Relaxed structures from a DFT study of Si3H8 adsorbed on Si-terminated tetragonal WSi2(112) precovered with 6.4 Br per nm²

They can include metastable forms and reference structures, such as a clean host or a free molecule. Learned potentials proposed many of the starting structures, and made any amorphous part.

A slab (Br8H8Si63W24), relaxed in rev-vdW-DF2 with the first 48 atoms held:
103
Lattice="12.8777 0 0 -3.2607 9.6582 0 0 0 27.5" pbc="T T F"
Si 3.079 3.092 6
Si 9.518 3.092 6
Si -0.154 6.311 6
Si 6.285 6.311 6
Si 3.051 9.531 6
Si 9.49 9.531 6
Si 5.51 2.3 6.67
Si 11.949 2.3 6.67
Si 2.276 5.519 6.67
Si 8.715 5.519 6.67
Si -0.957 8.739 6.67
Si 5.482 8.739 6.67
W 1.479 1.485 7.322
W 7.918 1.485 7.322
W 4.685 4.705 7.322
W 11.124 4.705 7.322
W 1.451 7.924 7.322
W 7.89 7.924 7.322
Si 3.887 0.671 7.973
Si 10.326 0.671 7.973
Si 0.654 3.89 7.973
Si 7.093 3.89 7.973
Si 3.86 7.109 7.973
Si 10.299 7.109 7.973
Si 3.085 3.098 8.643
Si 9.524 3.098 8.643
Si -0.148 6.317 8.643
Si 6.29 6.317 8.643
Si 3.057 9.537 8.643
Si 9.496 9.537 8.643
W 5.493 2.283 9.294
W 11.932 2.283 9.294
W 2.26 5.503 9.294
W 8.699 5.503 9.294
W -0.973 8.722 9.294
W 5.465 8.722 9.294
Si 1.462 1.468 9.946
Si 7.901 1.468 9.946
Si 4.668 4.688 9.946
Si 11.107 4.688 9.946
Si 1.435 7.907 9.946
Si 7.874 7.907 9.946
Si 3.893 0.676 10.616
Si 10.332 0.676 10.616
Si 0.66 3.896 10.616
Si 7.099 3.896 10.616
Si 3.866 7.115 10.616
Si 10.304 7.115 10.616
W 3.094 3.101 11.264
W 9.52 3.081 11.271
W -0.14 6.314 11.253
W 6.273 6.321 11.258
W 3.056 9.516 11.279
W 9.477 9.53 11.27
Si 5.527 2.302 11.892
Si 11.935 2.285 11.879
Si 2.272 5.515 11.883
Si 8.68 5.516 11.907
Si -0.937 8.73 11.867
Si 5.407 8.785 11.898
Si 4.697 4.724 12.628
Si 8.028 7.858 12.61
Si 1.462 1.457 12.777
Si 7.917 1.473 12.828
Si 11.117 4.671 12.765
Si 1.432 7.882 12.759
W 3.886 0.69 13.117
W 0.67 3.888 13.119
W 10.371 7.122 13.139
W 10.383 0.729 13.233
W 7.104 3.928 13.191
W 3.872 7.045 13.273
Si 6.187 0.059 13.865
Si 3.081 3.037 13.853
Si 9.515 3.057 13.864
Si -0.151 6.251 13.86
Si 9.538 9.471 13.873
Si 6.185 7.997 14.014
Si -0.658 2.245 14.488
Si 5.491 2.395 14.541
Si 2.309 5.348 14.503
Si 9.076 5.382 14.508
Si -0.849 8.757 14.485
Si 5.947 5.733 14.572
Br 3.317 8.278 15.667
Br 6.546 9.576 15.765
Br -0.634 2.252 16.749
Br 2.019 5.246 16.75
Br -0.86 8.727 16.744
Br 5.431 2.064 16.785
Br 9.32 5.413 16.751
Br 5.675 5.746 16.823
H 8.848 2.257 17.466
H 8.373 8.64 18.099
H 4.644 8.687 18.532
Si 8.791 2.058 18.944
Si 7.708 8.472 19.424
H 7.546 2.699 19.464
Si 5.557 9.422 19.468
H 9.972 2.738 19.561
H 7.638 7.013 19.742
H 8.546 9.148 20.461
H 5.014 9.239 20.852

A slab (Br8H8Si63W24), relaxed in rev-vdW-DF2 with the first 48 atoms held:
103
Lattice="12.8777 0 0 -3.2607 9.6582 0 0 0 27.5" pbc="T T F"
Si 3.079 3.092 6
Si 9.518 3.092 6
Si -0.154 6.311 6
Si 6.285 6.311 6
Si 3.051 9.531 6
Si 9.49 9.531 6
Si 5.51 2.3 6.67
Si 11.949 2.3 6.67
Si 2.276 5.519 6.67
Si 8.715 5.519 6.67
Si -0.957 8.739 6.67
Si 5.482 8.739 6.67
W 1.479 1.485 7.322
W 7.918 1.485 7.322
W 4.685 4.705 7.322
W 11.124 4.705 7.322
W 1.451 7.924 7.322
W 7.89 7.924 7.322
Si 3.887 0.671 7.973
Si 10.326 0.671 7.973
Si 0.654 3.89 7.973
Si 7.093 3.89 7.973
Si 3.86 7.109 7.973
Si 10.299 7.109 7.973
Si 3.085 3.098 8.643
Si 9.524 3.098 8.643
Si -0.148 6.317 8.643
Si 6.29 6.317 8.643
Si 3.057 9.537 8.643
Si 9.496 9.537 8.643
W 5.493 2.283 9.294
W 11.932 2.283 9.294
W 2.26 5.503 9.294
W 8.699 5.503 9.294
W -0.973 8.722 9.294
W 5.465 8.722 9.294
Si 1.462 1.468 9.946
Si 7.901 1.468 9.946
Si 4.668 4.688 9.946
Si 11.107 4.688 9.946
Si 1.435 7.907 9.946
Si 7.874 7.907 9.946
Si 3.893 0.676 10.616
Si 10.332 0.676 10.616
Si 0.66 3.896 10.616
Si 7.099 3.896 10.616
Si 3.866 7.115 10.616
Si 10.304 7.115 10.616
W 3.085 3.077 11.281
W 9.504 3.091 11.27
W -0.14 6.321 11.262
W 6.287 6.3 11.273
W 3.04 9.54 11.258
W 9.505 9.533 11.252
Si 5.436 2.345 11.9
Si 11.968 2.291 11.866
Si 2.295 5.521 11.892
Si 8.701 5.504 11.879
Si -0.96 8.736 11.882
Si 5.445 8.736 11.907
Si 8.054 1.419 12.612
Si 1.462 7.944 12.627
Si 1.46 1.446 12.759
Si 4.686 4.692 12.831
Si 11.105 4.677 12.774
Si 7.883 7.89 12.764
W 10.399 0.683 13.138
W 0.65 3.91 13.115
W 10.315 7.109 13.118
W 7.152 3.946 13.239
W 3.87 7.147 13.193
W 3.9 0.607 13.272
Si -0.158 6.26 13.849
Si 9.568 3.033 13.873
Si 2.949 3.29 13.867
Si 6.281 6.276 13.868
Si 9.492 9.473 13.858
Si 6.214 1.565 14.023
Si 12.054 2.321 14.483
Si 8.987 5.469 14.488
Si 2.231 5.632 14.538
Si -0.932 8.578 14.503
Si 5.841 8.602 14.506
Si 2.713 8.955 14.567
Br 3.354 1.849 15.666
Br 6.609 3.122 15.791
Br 12.058 2.283 16.742
Br 9.001 5.488 16.746
Br -1.219 8.478 16.75
Br 6.088 8.659 16.748
Br 2.087 5.289 16.776
Br 2.435 8.953 16.815
H 5.313 5.544 17.375
H 5.565 2.103 18.683
H 3.273 2.868 18.847
Si 5.35 5.305 18.851
Si 4.667 3.109 19.332
H 6.769 5.464 19.307
H 2.575 6.674 19.689
H 4.413 8.262 19.684
Si 4.022 6.857 20.008
H 4.697 2.882 20.808
H 4.211 6.637 21.474

A slab (Br8H8Si63W24), relaxed in rev-vdW-DF2 with the first 48 atoms held:
103
Lattice="12.8777 0 0 -3.2607 9.6582 0 0 0 27.5" pbc="T T F"
Si 3.079 3.092 6
Si 9.518 3.092 6
Si -0.154 6.311 6
Si 6.285 6.311 6
Si 3.051 9.531 6
Si 9.49 9.531 6
Si 5.51 2.3 6.67
Si 11.949 2.3 6.67
Si 2.276 5.519 6.67
Si 8.715 5.519 6.67
Si -0.957 8.739 6.67
Si 5.482 8.739 6.67
W 1.479 1.485 7.322
W 7.918 1.485 7.322
W 4.685 4.705 7.322
W 11.124 4.705 7.322
W 1.451 7.924 7.322
W 7.89 7.924 7.322
Si 3.887 0.671 7.973
Si 10.326 0.671 7.973
Si 0.654 3.89 7.973
Si 7.093 3.89 7.973
Si 3.86 7.109 7.973
Si 10.299 7.109 7.973
Si 3.085 3.098 8.643
Si 9.524 3.098 8.643
Si -0.148 6.317 8.643
Si 6.29 6.317 8.643
Si 3.057 9.537 8.643
Si 9.496 9.537 8.643
W 5.493 2.283 9.294
W 11.932 2.283 9.294
W 2.26 5.503 9.294
W 8.699 5.503 9.294
W -0.973 8.722 9.294
W 5.465 8.722 9.294
Si 1.462 1.468 9.946
Si 7.901 1.468 9.946
Si 4.668 4.688 9.946
Si 11.107 4.688 9.946
Si 1.435 7.907 9.946
Si 7.874 7.907 9.946
Si 3.893 0.676 10.616
Si 10.332 0.676 10.616
Si 0.66 3.896 10.616
Si 7.099 3.896 10.616
Si 3.866 7.115 10.616
Si 10.304 7.115 10.616
W 3.085 3.077 11.281
W 9.504 3.091 11.27
W -0.139 6.321 11.262
W 6.287 6.3 11.273
W 3.04 9.54 11.258
W 9.505 9.533 11.252
Si 5.436 2.345 11.9
Si 11.968 2.291 11.866
Si 2.295 5.521 11.892
Si 8.701 5.504 11.879
Si -0.96 8.736 11.883
Si 5.446 8.736 11.907
Si 8.054 1.419 12.611
Si 1.463 7.944 12.627
Si 1.46 1.445 12.759
Si 4.686 4.692 12.831
Si 11.106 4.677 12.774
Si 7.883 7.89 12.764
W 10.399 0.683 13.137
W 0.651 3.91 13.115
W 10.315 7.109 13.118
W 7.152 3.946 13.238
W 3.87 7.147 13.193
W 3.901 0.607 13.272
Si -0.157 6.259 13.849
Si 9.568 3.033 13.872
Si 2.95 3.289 13.867
Si 6.281 6.276 13.869
Si 9.492 9.472 13.858
Si 6.214 1.565 14.023
Si 12.055 2.319 14.483
Si 8.988 5.468 14.488
Si 2.233 5.631 14.538
Si -0.931 8.577 14.503
Si 5.842 8.602 14.505
Si 2.714 8.955 14.568
Br 3.353 1.848 15.667
Br 6.608 3.122 15.79
Br 12.059 2.283 16.742
Br 9.006 5.486 16.746
Br 6.09 8.664 16.747
Br 2.091 5.289 16.776
Br -1.218 8.476 16.75
Br 2.437 8.954 16.815
H 5.32 5.549 17.366
H 5.56 2.112 18.68
Si 5.366 5.315 18.842
H 3.274 2.89 18.864
Si 4.674 3.125 19.335
H 6.789 5.466 19.287
H 2.609 6.715 19.689
H 4.465 8.282 19.683
Si 4.059 6.881 20.005
H 4.717 2.902 20.811
H 4.249 6.656 21.47

A slab (Br8H8Si63W24), relaxed in rev-vdW-DF2 with the first 48 atoms held:
103
Lattice="12.8777 0 0 -3.2607 9.6582 0 0 0 27.5" pbc="T T F"
Si 3.079 3.092 6
Si 9.518 3.092 6
Si -0.154 6.311 6
Si 6.285 6.311 6
Si 3.051 9.531 6
Si 9.49 9.531 6
Si 5.51 2.3 6.67
Si 11.949 2.3 6.67
Si 2.276 5.519 6.67
Si 8.715 5.519 6.67
Si -0.957 8.739 6.67
Si 5.482 8.739 6.67
W 1.479 1.485 7.322
W 7.918 1.485 7.322
W 4.685 4.705 7.322
W 11.124 4.705 7.322
W 1.451 7.924 7.322
W 7.89 7.924 7.322
Si 3.887 0.671 7.973
Si 10.326 0.671 7.973
Si 0.654 3.89 7.973
Si 7.093 3.89 7.973
Si 3.86 7.109 7.973
Si 10.299 7.109 7.973
Si 3.085 3.098 8.643
Si 9.524 3.098 8.643
Si -0.148 6.317 8.643
Si 6.29 6.317 8.643
Si 3.057 9.537 8.643
Si 9.496 9.537 8.643
W 5.493 2.283 9.294
W 11.932 2.283 9.294
W 2.26 5.503 9.294
W 8.699 5.503 9.294
W -0.973 8.722 9.294
W 5.465 8.722 9.294
Si 1.462 1.468 9.946
Si 7.901 1.468 9.946
Si 4.668 4.688 9.946
Si 11.107 4.688 9.946
Si 1.435 7.907 9.946
Si 7.874 7.907 9.946
Si 3.893 0.676 10.616
Si 10.332 0.676 10.616
Si 0.66 3.896 10.616
Si 7.099 3.896 10.616
Si 3.866 7.115 10.616
Si 10.304 7.115 10.616
W 3.085 3.077 11.276
W 9.504 3.09 11.275
W -0.139 6.321 11.263
W 6.288 6.299 11.262
W 3.04 9.541 11.259
W 9.503 9.533 11.254
Si 5.437 2.343 11.898
Si 11.966 2.291 11.867
Si 2.295 5.522 11.89
Si 8.702 5.504 11.879
Si -0.961 8.735 11.883
Si 5.449 8.737 11.908
Si 8.05 1.419 12.62
Si 1.465 7.944 12.63
Si 1.458 1.442 12.759
Si 4.68 4.691 12.821
Si 11.106 4.675 12.782
Si 7.883 7.889 12.764
W 10.397 0.682 13.149
W 0.656 3.91 13.115
W 10.314 7.108 13.118
W 7.147 3.951 13.235
W 3.874 7.148 13.184
W 3.899 0.608 13.274
Si 6.279 6.276 13.845
Si 9.565 3.032 13.884
Si 2.957 3.266 13.863
Si -0.147 6.252 13.853
Si 9.495 9.466 13.862
Si 6.202 1.583 14.032
Si 12.077 2.305 14.476
Si 8.986 5.466 14.489
Si 2.285 5.603 14.538
Si -0.909 8.553 14.502
Si 5.847 8.588 14.513
Si 2.724 8.964 14.562
Br 3.324 1.825 15.672
Br 6.526 3.186 15.782
Br -0.719 2.313 16.733
Br 8.98 5.506 16.747
Br -1.198 8.441 16.747
Br 2.288 5.293 16.782
Br 6.066 8.375 16.756
Br 2.45 8.976 16.809
H 8.988 1.934 17.433
H 8.958 8.999 18.398
Si 8.671 1.895 18.89
H 7.637 0.842 19.128
H 8.091 3.218 19.284
H 7.319 7.934 19.838
Si 8.333 9.03 19.753
H 11.588 2.539 19.976
Si 10.581 1.448 20.179
H 9.393 8.769 20.774
H 10.174 1.479 21.62

A slab (Br8H8Si63W24), relaxed in rev-vdW-DF2 with the first 48 atoms held:
103
Lattice="12.8777 0 0 -3.2607 9.6582 0 0 0 27.5" pbc="T T F"
Si 3.079 3.092 6
Si 9.518 3.092 6
Si -0.154 6.311 6
Si 6.285 6.311 6
Si 3.051 9.531 6
Si 9.49 9.531 6
Si 5.51 2.3 6.67
Si 11.949 2.3 6.67
Si 2.276 5.519 6.67
Si 8.715 5.519 6.67
Si -0.957 8.739 6.67
Si 5.482 8.739 6.67
W 1.479 1.485 7.322
W 7.918 1.485 7.322
W 4.685 4.705 7.322
W 11.124 4.705 7.322
W 1.451 7.924 7.322
W 7.89 7.924 7.322
Si 3.887 0.671 7.973
Si 10.326 0.671 7.973
Si 0.654 3.89 7.973
Si 7.093 3.89 7.973
Si 3.86 7.109 7.973
Si 10.299 7.109 7.973
Si 3.085 3.098 8.643
Si 9.524 3.098 8.643
Si -0.148 6.317 8.643
Si 6.29 6.317 8.643
Si 3.057 9.537 8.643
Si 9.496 9.537 8.643
W 5.493 2.283 9.294
W 11.932 2.283 9.294
W 2.26 5.503 9.294
W 8.699 5.503 9.294
W -0.973 8.722 9.294
W 5.465 8.722 9.294
Si 1.462 1.468 9.946
Si 7.901 1.468 9.946
Si 4.668 4.688 9.946
Si 11.107 4.688 9.946
Si 1.435 7.907 9.946
Si 7.874 7.907 9.946
Si 3.893 0.676 10.616
Si 10.332 0.676 10.616
Si 0.66 3.896 10.616
Si 7.099 3.896 10.616
Si 3.866 7.115 10.616
Si 10.304 7.115 10.616
W 3.084 3.077 11.277
W 9.504 3.09 11.274
W -0.139 6.321 11.264
W 6.288 6.299 11.263
W 3.04 9.541 11.258
W 9.504 9.533 11.252
Si 5.436 2.343 11.897
Si 11.967 2.291 11.868
Si 2.294 5.521 11.892
Si 8.702 5.504 11.877
Si -0.961 8.735 11.883
Si 5.448 8.737 11.908
Si 8.051 1.419 12.62
Si 1.465 7.944 12.631
Si 1.458 1.442 12.758
Si 4.68 4.691 12.822
Si 11.107 4.676 12.781
Si 7.882 7.889 12.763
W 10.398 0.682 13.145
W 0.656 3.909 13.118
W 10.314 7.109 13.117
W 7.147 3.951 13.234
W 3.874 7.148 13.186
W 3.899 0.608 13.274
Si 6.279 6.276 13.848
Si 9.567 3.032 13.882
Si 2.957 3.268 13.864
Si -0.148 6.252 13.853
Si 9.495 9.466 13.859
Si 6.203 1.584 14.031
Si 12.079 2.297 14.48
Si 8.981 5.467 14.484
Si 2.282 5.606 14.54
Si -0.911 8.554 14.503
Si 5.857 8.588 14.514
Si 2.727 8.966 14.562
Br 3.329 1.827 15.673
Br 6.54 3.178 15.782
Br -0.741 2.247 16.74
Br 8.976 5.51 16.742
Br -1.197 8.443 16.75
Br 2.274 5.295 16.784
Br 6.113 8.445 16.757
Br 2.468 8.984 16.812
H 8.9 1.973 17.63
Si 8.64 2.242 19.077
H 7.409 3.094 19.176
H 10.778 4.644 19.337
H 3.821 9.157 19.731
H 11.663 2.493 20.027
Si 10.454 3.37 20.047
H 6.219 8.996 20.064
Si 8.289 0.226 20.225
H 10.131 3.685 21.472
H 8.109 0.509 21.682

A slab (Br8Si60W24), relaxed in rev-vdW-DF2 with the first 48 atoms held:
92
Lattice="12.8777 0 0 -3.2607 9.6582 0 0 0 27.5" pbc="T T F"
Si 3.079 3.092 6
Si 9.518 3.092 6
Si -0.154 6.311 6
Si 6.285 6.311 6
Si 3.051 9.531 6
Si 9.49 9.531 6
Si 5.51 2.3 6.67
Si 11.949 2.3 6.67
Si 2.276 5.519 6.67
Si 8.715 5.519 6.67
Si -0.957 8.739 6.67
Si 5.482 8.739 6.67
W 1.479 1.485 7.322
W 7.918 1.485 7.322
W 4.685 4.705 7.322
W 11.124 4.705 7.322
W 1.451 7.924 7.322
W 7.89 7.924 7.322
Si 3.887 0.671 7.973
Si 10.326 0.671 7.973
Si 0.654 3.89 7.973
Si 7.093 3.89 7.973
Si 3.86 7.109 7.973
Si 10.299 7.109 7.973
Si 3.085 3.098 8.643
Si 9.524 3.098 8.643
Si -0.148 6.317 8.643
Si 6.29 6.317 8.643
Si 3.057 9.537 8.643
Si 9.496 9.537 8.643
W 5.493 2.283 9.294
W 11.932 2.283 9.294
W 2.26 5.503 9.294
W 8.699 5.503 9.294
W -0.973 8.722 9.294
W 5.465 8.722 9.294
Si 1.462 1.468 9.946
Si 7.901 1.468 9.946
Si 4.668 4.688 9.946
Si 11.107 4.688 9.946
Si 1.435 7.907 9.946
Si 7.874 7.907 9.946
Si 3.893 0.676 10.616
Si 10.332 0.676 10.616
Si 0.66 3.896 10.616
Si 7.099 3.896 10.616
Si 3.866 7.115 10.616
Si 10.304 7.115 10.616
W 3.094 3.101 11.265
W 9.521 3.08 11.267
W -0.14 6.314 11.252
W 6.273 6.322 11.258
W 3.057 9.516 11.277
W 9.476 9.529 11.271
Si 5.528 2.301 11.891
Si 11.935 2.285 11.878
Si 2.272 5.516 11.883
Si 8.681 5.517 11.907
Si -0.937 8.73 11.868
Si 5.409 8.783 11.899
Si 4.697 4.724 12.629
Si 8.024 7.858 12.616
Si 1.462 1.458 12.778
Si 7.916 1.471 12.828
Si 11.116 4.67 12.763
Si 1.431 7.882 12.759
W 3.887 0.69 13.118
W 0.67 3.889 13.118
W 10.37 7.121 13.142
W 10.383 0.729 13.238
W 7.106 3.929 13.186
W 3.872 7.046 13.273
Si 6.187 0.054 13.862
Si 3.084 3.036 13.855
Si 9.513 3.058 13.855
Si -0.151 6.251 13.859
Si 9.539 9.472 13.874
Si 6.18 8.015 14.029
Si -0.661 2.249 14.487
Si 5.506 2.392 14.539
Si 2.311 5.345 14.502
Si 9.08 5.376 14.512
Si -0.847 8.754 14.484
Si 5.952 5.741 14.562
Br 3.314 8.275 15.668
Br 6.549 9.587 15.795
Br -0.657 2.276 16.745
Br 2.013 5.244 16.747
Br -0.845 8.721 16.743
Br 5.505 2.067 16.782
Br 9.309 5.317 16.757
Br 5.665 5.744 16.809
